## orthorhombic TiNiLa2S5 (space group Cmc2_1)
r2SCAN results
titanium 3d band centre (filled states only, Fermi level at zero): -2.83 eV
number of electrons in occupied 3p states per S atom: 4.6
sulfur 3p band centre (filled states only, Fermi level at zero): -3.81 eV